Compound & Symmetry & Case & Functional & Result \\
\hline
ordered In$_{0.5}$Ga$_{0.5}$As & #156 & ε$_{biax}$ = -1% in the (0001) plane & PBEsol & lowest optical phonon at the zone centre (negative if imaginary) 43.03 cm⁻¹ \\
In$_6$SbAs$_2$P$_3$ & #157 & - & GFN1-xTB (tight binding) & lowest optical phonon at the zone centre (negative if imaginary) 22.59 cm⁻¹ \\
ordered Ge$_{0.875}$Si$_{0.125}$ & #25 & ε$_{biax}$ = -1.5% in the (100) plane & GFN1-xTB (tight binding) & lowest optical phonon at the zone centre (negative if imaginary) 57.38 cm⁻¹ \\
wurtzite ZnO & #186 & - & PET-MAD-S 1.6+D3(BJ) (machine-learned potential) & lowest optical phonon at the zone centre (negative if imaginary) 90.08 cm⁻¹ \\
SnCSi & #12 & - & LDA & lowest optical phonon at the zone centre (negative if imaginary) 116.5 cm⁻¹ \\
MoSeTe & R3m & +1.2% biaxial strain in the (0001) plane & PBE+D3(BJ) & lowest optical phonon at the zone centre (negative if imaginary) 138.2 cm⁻¹ \\
Mg$_4$H$_7$F & #38 & uniaxially strained by -0.5% along [010] & PBEsol & lowest optical phonon at the zone centre (negative if imaginary) 126.1 cm⁻¹; mean electronic relative permittivity 3.657; long-wavelength refractive index (mean over directions) 1.912 \\
PtSSe & P-6m2 & - & PBE+D3(BJ) & lowest optical phonon at the zone centre (negative if imaginary) -208.2 cm⁻¹ \\